Computed values

| Compound | Space group | Theory | net magnetic moment μ [μ_B/atom] |
|---|---|---|---|
| Li₂Mn₃Te₄ | Cm | SCAN | 1.7 |